Simulation summary

## ordered Sn0.1Ge0.3Si0.6 (I-4m2, No. 119), In-on-Si substitution (next to 2 Ge and 2 Si), on 1 of 30 sublattice sites
HSE results
remark: doubtful
substitutional energy: 1.02 eV

## Ti3Rh2Pt2 (C2/m), Fe substituting for Pt, 1 in 8
MACE-MPA-0 (machine-learned potential) results
substitutional energy: 1.34 eV